| formula | symmetry | method | result |
|---|---|---|---|
| Mg₂VPt₉ | P4/mmm, No. 123 | r2SCAN | quadrupole coupling size (V) 0.762 MHz; highest NQR line (V) 0.163 MHz |
| Tl₂Ag₂TiS₄ | P4₂/mcm, No. 132 | r2SCAN+rVV10 | quadrupole coupling size (Ti) 8.58 MHz; highest NQR line (Ti) 1.84 MHz; field gradient Vzz (S) 5.20 ×10²¹ V/m²; field gradient's asymmetry (S) 0.61; quadrupole coupling size (S) 8.72 MHz; highest NQR line (S) 4.62 MHz |
| Y₈InS₄ | I4/m, No. 87 | r2SCAN+rVV10 | quadrupole coupling size (S) 1.31 MHz; highest NQR line (S) 0.654 MHz |
| MgHfPd₂Ga₂ | P3̄m1, No. 164 | r2SCAN | quadrupole coupling size (Hf) 479 MHz; highest NQR line (Hf) 103 MHz; field gradient Vzz (Pd) 10.7 ×10²¹ V/m²; field gradient's asymmetry (Pd) 0.00; quadrupole coupling size (Pd) 170 MHz; highest NQR line (Pd) 51.1 MHz |
| K₂SrP₂O₆ | C2/m, No. 12 | r2SCAN | quadrupole coupling size (Sr) 13.8 MHz; highest NQR line (Sr) 2.30 MHz; field gradient Vzz (P) -0.72 ×10²¹ V/m²; field gradient's asymmetry (P) 0.36 |
| Sc₂MgAg₃ | P4/mmm, No. 123 | r2SCAN | quadrupole coupling size (Mg) 1.68 MHz; highest NQR line (Mg) 0.503 MHz |
| BaCoP | P4/nmm | r2SCAN+rVV10 | quadrupole coupling size (Co) 28.4 MHz; highest NQR line (Co) 6.08 MHz; field gradient Vzz (P) 0.39 ×10²¹ V/m²; field gradient's asymmetry (P) 0.00 |
| La₂Cu₂O₂TeS | P4mm, No. 99 | r2SCAN | quadrupole coupling size (O) 0.398 MHz; highest NQR line (O) 0.110 MHz; field gradient Vzz (Te) 11.4 ×10²¹ V/m²; field gradient's asymmetry (Te) 0.00; field gradient Vzz (S) -3.61 ×10²¹ V/m²; field gradient's asymmetry (S) 0.00 |
| CaMg30ZnO32 | P4/mmm | r2SCAN | quadrupole coupling size (Zn) 17.2 MHz; highest NQR line (Zn) 5.16 MHz |
| Ac2ScInO6 | P21/c | r2SCAN | quadrupole coupling size (In) 22.3 MHz; highest NQR line (In) 3.57 MHz; field gradient Vzz (Ac) -25.7 ×10²¹ V/m²; field gradient's asymmetry (Ac) 0.22 |
| BaGeF | R3̄m, No. 166 | r2SCAN | quadrupole coupling size (Ge) 42.8 MHz; highest NQR line (Ge) 7.14 MHz; field gradient Vzz (F) -0.28 ×10²¹ V/m²; field gradient's asymmetry (F) 0.00 |
| C₆H₁₅ClN₂O | P2₁, No. 4 | r2SCAN+rVV10 | quadrupole coupling size (Cl) 6.66 MHz; highest NQR line (Cl) 3.43 MHz |